Simulation summary

compound  symmetry  functional  ΔHf [eV atom⁻¹]
nickel iridium oxide (Ni3IrO5)  No. 12  r2SCAN+U  -1.02
aluminum ruthenium oxide (Al2RuO5)  No. 15  r2SCAN+U  -2.51
barium copper oxide (Ba4CuO4)  No. 36  DFT (r2SCAN)  -2.41
FeYGeH  No. 129  DFT (PBEsol)  -0.67
Tc2CrO2F7  No. 15  r2SCAN+U  -2.47
Ba2Ca3O5  P21/m  DFT (r2SCAN)  -2.94
W-Cu compound WCu3  No. 225  DFT (r2SCAN)  0.46
lanthanum copper oxide (La3CuO5)  No. 2  DFT (r2SCAN)  -3.13
palladium gallium oxide (PdGa2O3)  No. 143  DFT (r2SCAN)  -1.66
cesium calcium telluride (Cs2CaTe2)  No. 72  DFT (r2SCAN)  -1.50
hafnium tantalum nitride (HfTaN3)  No. 12  DFT (r2SCAN)  -1.50
tungsten gallium silicide (WGaSi)  No. 64  DFT (r2SCAN)  -0.05
iron tantalum molybdenum oxide (Fe3Ta2Mo2O12)  No. 1  r2SCAN+U  -2.24
iron cobalt boride (FeCo2B)  No. 62  DFT (r2SCAN)  -0.18
indium aluminum oxide (In5AlO4)  No. 12  DFT (r2SCAN)  -1.57
BiSb2Se5  C2/m  r2SCAN+rVV10  -0.29